First-principles data

| Formula | Symmetry | Functional | ΔE_f [eV atom⁻¹] |
|---|---|---|---|
| Pt4Sc4Y5 | I4/m | DFT-r2SCAN | -0.9 |
| AlMnRuTa | P4mm | DFT-r2SCAN | -0.4 |
| PtRhTa2 | P4/mmm | DFT-r2SCAN | -0.6 |
| Cl7O4P2V | P-1 | r2SCAN+rVV10 | -1.6 |
| Na3O6RuZn2 | C2/m | DFT-r2SCAN | -1.6 |
| BaBeLa2S5 | P21/c | DFT-r2SCAN | -2.3 |
| C12H8Cl6O2 | P-1 | r2SCAN+rVV10 | -0.2 |
| O4Rb2SmTb | P2/m | DFT-r2SCAN | -2.9 |
| InMg2Rh3 | Cmmm | DFT-r2SCAN | -0.5 |
| NbVW6 | P4/mmm | DFT-r2SCAN | -0.1 |
| AuSc4Zn3 | P4/mmm | DFT-r2SCAN | -0.5 |
| CoFeGeSi | P21 | DFT-r2SCAN | -0.1 |